DFT results

According to DFT-r2SCAN, configuration 323340 of 2 C and 1 O on Si(001) has an E − E_initial of -2.93 eV.